First-principles data

Sn2O3 in P21/c by r2SCAN meta-GGA -> cell length a 7.401 Å, lattice parameter b 5.403 Å, unit-cell edge length c 7.684 Å, density 6.762 g/cm^3, mean nearest-neighbour distance 2.078 Å, lattice angle β of the conventional cell 114.2 degrees